First-principles data

r2SCAN+rVV10 run on layered hexagonal (held flat) AlN with Y on 33.3% of the cation sites, clamped to the wurtzite phase's (0001) plane at -2% biaxial strain, one quasi-random Al32Y16N48 cell finished: mean Al charge state from Bader partitioning, positive for electron loss = 2.48 e, mean Y charge state from Bader partitioning, positive for electron loss = 1.96 e, mean N charge state from Bader partitioning, positive for electron loss = -2.31 e
r2SCAN+rVV10 run on Zn+Hf co-substituted Al0.67Sc0.33N in the zinc blende structure (cation site fractions: Zn 4.17%, Hf 4.17%), stress-free, Al28Sc16Hf2Zn2N48 SQS supercell, one configuration finished: mean Al charge state from Bader partitioning, positive for electron loss = 2.48 e, mean Sc charge state from Bader partitioning, positive for electron loss = 1.86 e, mean Zn charge state from Bader partitioning, positive for electron loss = 1.05 e, mean Hf charge state from Bader partitioning, positive for electron loss = 2.29 e, mean N charge state from Bader partitioning, positive for electron loss = -2.21 e
r2SCAN+rVV10 run on Be+Zr co-substituted AlN in the zinc blende structure (cation site fractions: Be 16.7%, Zr 16.7%), stress-free, Al32Be8Zr8N48 SQS supercell, one configuration finished: mean Al charge state from Bader partitioning, positive for electron loss = 2.48 e, mean Zr charge state from Bader partitioning, positive for electron loss = 2.26 e, mean Be charge state from Bader partitioning, positive for electron loss = 1.73 e, mean N charge state from Bader partitioning, positive for electron loss = -2.32 e
r2SCAN+rVV10 run on cation-anion co-doped m-Hf0.5Zr0.5O2 (P21/c), Al on 6.25% of cation sites, H on 3.12% of anion sites, stress-free, Hf15Zr15Al2O62H2 SQS supercell, one configuration finished: mean Al charge state from Bader partitioning, positive for electron loss = 2.59 e, mean Hf charge state from Bader partitioning, positive for electron loss = 2.71 e, mean Zr charge state from Bader partitioning, positive for electron loss = 2.67 e, mean O charge state from Bader partitioning, positive for electron loss = -1.37 e, mean H charge state from Bader partitioning, positive for electron loss = -0.60 e
r2SCAN+rVV10 run on tetragonal P42/nmc HfO2 co-doped with Al on 3.12% of cation sites and H on 1.56% of anion sites, stress-free, Hf31AlO63H SQS supercell, one configuration (remark: the tetragonal cell is distorted, and is tetragonal only on average) finished: mean Al charge state from Bader partitioning, positive for electron loss = 2.59 e, mean Hf charge state from Bader partitioning, positive for electron loss = 2.73 e, mean O charge state from Bader partitioning, positive for electron loss = -1.38 e, mean H charge state from Bader partitioning, positive for electron loss = -0.63 e